DFT results

clean (100) surface of germanium with p(2×2) ordering of buckled dimers, surface Ge atom (bonded to 3 Ge, and to N of the adsorbate; 0.3 Å below the adsorbate-free surface's top heavy atom) beside reacted Ta(NMe2)5 (split into C8H24N4Ta (on Ge) and C2H6N (on Ge)), adsorbed at a surface density of 0.78 × 10¹⁴ per cm²; HSE06 ΔSCF on r²SCAN+rVV10 geometries (remark: its lab check passed, but had no case like this; a 3p hole stands in for the 3d one; other products may be lower); binding energy E_b of the germanium 3d5/2 level with respect to the vacuum level of the surface without adsorbates (calibrated to one measured line): 33.81 eV; Ge 3d5/2 relative binding energy (substrate line set to zero): -0.02 eV
α-cristobalite SiO2(101) with 4.9 single silanols per nm², Ge atom (in GeH3O3; bonded to 2 H and O, and to O of the surface) of the adsorbed product of the step O-GeH3* + O3 → O-GeH2(OOOH)* (earlier: Ge2H6 binds at O-H and loses GeH3 as GeH4; GeH3 = germyl), coverage 0.61 per nm²; PBEsol ΔSCF on r²SCAN+rVV10 geometries (remark: its lab check passed, but had no case like this; a 3p hole stands in for the 3d one; the product may have lower forms); binding energy E_b of the germanium 3d5/2 level with respect to the vacuum level of the surface without adsorbates (calibrated to one measured line): 37.52 eV